DFT results

crystal & space group & functional & E_f [eV per atom] & measured \\
\hline
TiLaAsO2 & Cmcm, #63 & r²SCAN & -2.79 & - \\
TlCs5Cl6 & C2/m, #12 & r2SCAN+rVV10 & -2.11 & - \\
cotunnite-type calcium hydride & Pnma, #62 & r²SCAN & -0.67 & formation enthalpy -186.3 kJ/mol (298 K) \\
2H delafossite AlAuO2 & - & r²SCAN & -2.08 & - \\
Ca2ZrS4 & Pbam & r²SCAN & -2.16 & - \\
MgSc2N & P63/mmc, #194 & r²SCAN & -1.07 & - \\
Co2Y5O12 & P1, #1 & r2SCAN+U & -2.93 & - \\
NiSb2F12 & P-1 & r2SCAN+U+rVV10 & -2.44 & - \\
yttrium orthoaluminate (YAlO3) & Imma, #74 & r²SCAN & -3.61 & YAlO3 (perovskite, Pnma): formation enthalpy -1813.4 kJ/mol (298 K) \\
MgSrBaS3 & Pnma, #62 & r2SCAN+rVV10 & -2.18 & - \\
Ag2NiAlF7 & Imma & r2SCAN+U & -2.49 & - \\
MgSmRbS3 & P21/m, #11 & r2SCAN+rVV10 & -1.92 & - \\
K2CoSe2 & Ibam & r2SCAN+rVV10 & -0.99 & - \\
SnTi3O8 & P2, #3 & r²SCAN & -2.94 & - \\
MnAu2Zn & Fm-3m & r²SCAN & -0.28 & - \\
UNa2F8 & I4/mmm, #139 & r²SCAN & -3.35 & - \\